Compound, Symmetry, expt., Theory, Result
Li2MgTi3O8, "R-3m, #166", -, r2SCAN, density 3.49 g/cm3; energy above the convex hull of competing phases 30 meV atom⁻¹; cohesive energy Ec 6.05 eV/atom
BaMn2OS2, "P4/mmm, #123", -, r2SCAN+rVV10, density 4.80 g/cm3; energy above the convex hull of competing phases 55 meV atom⁻¹; cohesive energy Ec 4.83 eV/atom
Ti2Nb2Sn, R-3m, -, r2SCAN, density 7.31 g/cm3; cohesive energy Ec 5.27 eV/atom; density of states at the Fermi level 0.67 per eV per atom
GaTi4S8, "F-43m, #216", -, PBE, density 3.41 g/cm3; energy above the convex hull of competing phases -2 meV atom⁻¹; cohesive energy Ec 4.98 eV/atom; density of states at the Fermi level 0.28 per eV per atom
LaMn, "Pm-3m, #221", -, r2SCAN, density 5.85 g/cm3; energy above the convex hull of competing phases 74 meV atom⁻¹; cohesive energy Ec 3.52 eV/atom; density of states at the Fermi level 0.81 per eV per atom
MnCo3C, "Pm-3m, #221", -, PBE, density 7.69 g/cm3; energy above the convex hull of competing phases 83 meV atom⁻¹; cohesive energy Ec 5.30 eV/atom; density of states at the Fermi level 0.68 per eV per atom
KMnO2, "C2/m, #12", -, r2SCAN+U, density 3.99 g/cm3
GdH3, "P63/mmc, #194", GdH3 (hexagonal): density 6.57 g/cm³, r2SCAN, density 6.63 g/cm3; energy above the convex hull of competing phases 7 meV atom⁻¹; cohesive energy Ec 3.42 eV/atom; density of states at the Fermi level 0.01 per eV per atom
Ir3TeBr7, P3m1, -, r2SCAN, density 6.73 g/cm3; energy above the convex hull of competing phases 18 meV atom⁻¹; cohesive energy Ec 3.38 eV/atom
YSc2Ni, Pnma, -, PBE, density 4.37 g/cm3; energy above the convex hull of competing phases 20 meV atom⁻¹; cohesive energy Ec 4.55 eV/atom; density of states at the Fermi level 1.29 per eV per atom
Ni3Sn-type La3Al, P63/mmc, "density 5.971 g/cm³ (hexagonal, X-ray density)", r2SCAN, density 5.95 g/cm3; cohesive energy Ec 4.11 eV/atom; density of states at the Fermi level 1.15 per eV per atom
Na2PdBr5, "C2/c, #15", -, r2SCAN+rVV10, density 4.21 g/cm3; energy above the convex hull of competing phases 56 meV atom⁻¹; cohesive energy Ec 2.79 eV/atom; density of states at the Fermi level 0.11 per eV per atom
FeTi2O6, "P-421m, #113", -, r2SCAN+U, density 4.42 g/cm3; energy above the convex hull of competing phases 74 meV atom⁻¹
SrMnN, P42/mmc, -, r2SCAN, density 4.66 g/cm3; cohesive energy Ec 3.94 eV/atom; density of states at the Fermi level 0.119 per eV per atom
OsV2O6, P-421m, -, r2SCAN, density 7.10 g/cm3; cohesive energy Ec 5.94 eV/atom; density of states at the Fermi level 0.12 per eV per atom
AlMoO3, "R32, #155", -, r2SCAN+U, density 5.60 g/cm3; energy above the convex hull of competing phases 56 meV atom⁻¹
SrTc2As2, "I4/mmm, #139", -, r2SCAN+rVV10, density 7.09 g/cm3; cohesive energy Ec 4.84 eV/atom; density of states at the Fermi level 0.576 per eV per atom
Li2MnS3, "C2/m, #12", -, r2SCAN, density 2.88 g/cm3; cohesive energy Ec 3.69 eV/atom
Ti3Cu4, "I4/mmm, #139", -, PBE, density 6.71 g/cm3; energy above the convex hull of competing phases -2 meV atom⁻¹; cohesive energy Ec 4.42 eV/atom; density of states at the Fermi level 0.46 per eV per atom
Zr4C3N, "P63/mmc, #194", -, r2SCAN, density 6.63 g/cm3; energy above the convex hull of competing phases 86 meV atom⁻¹; cohesive energy Ec 7.49 eV/atom; density of states at the Fermi level 0.13 per eV per atom
C4O2S4, "P21/c, #14", -, r2SCAN+D4, density 2.09 g/cm3; energy above the convex hull of competing phases 243 meV atom⁻¹
U3Sb2As3, "P21/m, #11", -, r2SCAN+rVV10, density 9.92 g/cm3; energy above the convex hull of competing phases 8 meV atom⁻¹; cohesive energy Ec 4.95 eV/atom; density of states at the Fermi level 0.44 per eV per atom
Tm2PdPt5B2, "P4mm, #99", -, PBE, density 15.17 g/cm3; energy above the convex hull of competing phases 18 meV atom⁻¹; density of states at the Fermi level 0.19 per eV per atom
Ba3(BO3)2, "C2/c, #15", -, PBEsol, density 5.03 g/cm3
Sr2HfNbO6, "P21/c, #14", -, r2SCAN, density 6.73 g/cm3; cohesive energy Ec 6.68 eV/atom; density of states at the Fermi level 0.202 per eV per atom
NaPd4P2, "P42/mnm, #136", -, r2SCAN+rVV10, density 7.78 g/cm3; energy above the convex hull of competing phases 7 meV atom⁻¹; cohesive energy Ec 4.25 eV/atom; density of states at the Fermi level 0.31 per eV per atom
Na4LiF5, I4/mmm, -, PBE, density 2.63 g/cm3; energy above the convex hull of competing phases 35 meV atom⁻¹; cohesive energy Ec 3.90 eV/atom
Fe4SiO5(PO4)F, "I-4m2, #119", -, r2SCAN+U, density 3.98 g/cm3; energy above the convex hull of competing phases 33 meV atom⁻¹
PtSnTe, "P213, #198", -, r2SCAN, density 10.46 g/cm3; energy above the convex hull of competing phases 14 meV atom⁻¹; cohesive energy Ec 4.29 eV/atom
NbSeBr3, P2/c, -, r2SCAN, density 4.48 g/cm3; energy above the convex hull of competing phases -7 meV atom⁻¹; cohesive energy Ec 3.59 eV/atom
MnRh2H3, "Cmmm, #65", -, r2SCAN, density 8.97 g/cm3; energy above the convex hull of competing phases -8 meV atom⁻¹; cohesive energy Ec 3.69 eV/atom; density of states at the Fermi level 0.23 per eV per atom
PbCdF6, "R-3, #148", -, r2SCAN, density 5.77 g/cm3; energy above the convex hull of competing phases -21 meV atom⁻¹; cohesive energy Ec 3.39 eV/atom